[DFT-r2SCAN] amorphous InGaZnO₄ quenched at 270 K/ps, O atom (bonded to 1 In, 1 Ga and 1 Zn; to 1 In, 2 Ga and 1 Zn without the defect; 3.14 Å from the defect) at an O vacancy (charge +2; the missing O was bonded to 1 In and 2 Zn; nearest metals Zn at 1.9 Å, Zn at 2.3 Å, In at 2.4 Å, Zn at 3.3 Å and In at 3.3 Å) (remark: not checked against measurements; a learned potential made the glass; without the cell's charged background, about 0.2 eV higher per unit of positive charge; with the core hole its sign may differ): ΔE_B(O 1s, initial state) with respect to the pristine-film O average = -0.33 eV, initial-state contribution to the O 1s binding energy shift, referenced to the same atom with no defect present = -0.35 eV